DFT results

Q: What does MS-PBEl give for a 2D sheet of MoTlOCl4 (C2, #5) (2 layers)?
A: The ionization energy is 6.25 eV.

Task: estimate the r²SCAN+SOC result for Ti2WTa2C5 (R3m).
Answer: electronic density of states near the Fermi level (within about 0.4 eV) 0.297 states/eV per atom

Q: What does rVV10+SOC give for a 2D sheet of NpOI (P4/nmm, #129) (1 layer) (remark: doubtful)?
A: The electronic density of states near the Fermi level (within about 0.2 eV) is 1.245 states/eV per atom.

Q: What does DFT (PBEsol) give for Cr_Ni in Ni2VPO7 (Cm, #8) (1 in 6) (remark: doubtful)?
A: The calculated largest Eg near the Fermi energy is 0.357 eV.